SiO2 (space group P6322), B substituting for Si, 1 in 12 | PBEsol (remark: doubtful: the cell's symmetry or starting geometry may have kept it from a lower structure) | mean distance from the doped site to its 4 nearest neighbours: 1.452 Å
CoFe2O4 (space group Fd-3m), Cr substituting for Co, 25% Cr | PBEsol (remark: doubtful: the run may have ended in a false, metastable or unconverged electronic or spin state) | mean distance from the doped site to its 4 nearest neighbours: 1.856 Å | change in volume per atom: 0.198 %
Ni2TlS2 (space group I4/mmm), Cl substituting for S, 1 in 10 | PBEsol | mean distance from the doped site to its 4 nearest neighbours: 3.073 Å | change in volume per atom: 3.899 %
Si3C (space group R-3m), S substituting for C, 1 in 8 | r2SCAN (remark: doubtful: the cell, or its vacuum, may be too small for this result) | mean distance from the doped site to its 4 nearest neighbours: 2.525 Å
ordered Sn₀.₄Si₀.₆C (space group R3m), Ga_Si defect (site 2 of 3), 1 in 9 | PBEsol (remark: doubtful) | mean distance from the doped site to its 4 nearest neighbours: 2.085 Å
6H-CSi (space group P6₃mc), Ga_Si defect (site 1 of 3), 1 in 24 | PBEsol (remark: doubtful) | mean distance from the doped site to its 4 nearest neighbours: 1.990 Å
ordered CdSe₀.₅Te₀.₅ (space group R3m), Au_Cd defect (next to 3 Se and 1 Te), 1 in 14 | PBEsol (remark: doubtful) | mean distance from the doped site to its 4 nearest neighbours: 2.635 Å
B2Al3P4As (space group R3m), O substituting for P (site 2 of 4), 1 in 16 | r2SCAN | mean distance from the doped site to its 4 nearest neighbours: 2.264 Å | change in volume per atom: 0.690 %
N₈SiTi₅ (space group I-4), Sb_Ti defect (site 1 of 2), 1 in 10 | r2SCAN (remark: doubtful) | mean distance from the doped site to its 4 nearest neighbours: 1.973 Å
O₄SiTi (space group C2), Bi_Ti defect, 1 in 6 | PBEsol | mean distance from the doped site to its 4 nearest neighbours: 2.105 Å | change in volume per atom: -3.332 %
ordered Si₀.₅Ge₀.₅ (space group P-3m1), Ga_Si defect (next to 4 Si), under -1.2% of biaxial strain in the (0001) plane, 6.25% Ga | PBEsol (remark: doubtful) | mean distance from the doped site to its 4 nearest neighbours: 2.393 Å
GaInSSe (space group P-6m2), Pb_Ga defect, 25% Pb | rVV10 | mean distance from the doped site to its 4 nearest neighbours: 2.933 Å | change in volume per atom: 2.957 %